DFT results

We ran PBEsol+D3 on a 2D sheet of monoclinic Sn2SSe3 [Cm, #8] (3 layers) (remark: doubtful) and found that its electron affinity χ is 5.25 eV.
We ran revPBE on the orthorhombic Na2MnCl4(010) surface [Pbam, #55] (18.1 Å film) and found that its ionization potential is 5.32 eV.
When monoclinic Ag2As2S3Te2Se [Cm, #8] is calculated with DFT (PBE), the electronic DOS in a window of about ±0.4 eV centered on the Fermi energy is 0.315 states/eV per atom.
We ran SCAN on the (001) surface of clausthalite (lead selenide) (9.3 Å film) (remark: doubtful: it includes the strain energy of another functional's geometry) and found that its surface energy per unit area is 0.28 J m⁻².
When the (100) surface of Mg2Ti3O8 [C2/m] (9.7 Å film) is calculated with DFT (PBE), the surface energy per unit area is 0.61 J m⁻².
When ZrSnS2Se2 [Pm] is calculated with PBE+D3(BJ), the lattice constant a is 5.921 angstrom, the b-axis lattice constant is 3.695 angstrom, the lattice constant c is 6.555 angstrom, the theoretical density is 5.003 g cm⁻³, the mean NN distance is 2.582 angstrom and the β (conventional cell) is 91.41 deg.
We ran DFT (PBE) on CuPt-ordered Ga2PAs [R3m, #160] and found that its lattice constant a is 3.976 angstrom and its lattice constant c is 19.49 angstrom.
We ran DFT (r2SCAN) on the monoclinic TiTaSi4(110) surface [C2/m, #12] (6.9 Å film) and found that its electronic DOS in a window of about ±0.2 eV centered on the Fermi energy is 0.577 states/eV per atom.
We ran SevenNet-0 (machine-learned potential) on the (001) surface of MgMnGe [P4/nmm] (12.9 Å film) and found that its surface energy per unit area is 0.31 J m⁻².
We ran DFT (PBE) on the orthorhombic TaNbSb2(100) surface [Imm2, #44] (7.3 Å film) and found that its E_vac − EF is 4.41 eV.
We ran DFT (PBEsol) on monoclinic Li2Au5 [C2/m, #12] and found that its formation energy from the elements is -0.27 eV/atom.
When the CuPt-ordered GaAlAs2(11-20) surface [R3m, #160] (4.1 Å film) is calculated with DFT (PBE), the electron affinity χ is 3.68 eV.